Computed values

With HSE, we obtain for CaMnZnP2 [P21/m] a calculated least direct gap of 1.42 eV.

Calculations on PbGe3S4 [#6] with HSE06 with spin-orbit coupling yield an excess of the least direct gap over the band gap by HSE06 with spin-orbit coupling of 0.54 eV and a narrowing of HSE06's band gap by spin-orbit coupling of 0.32 eV.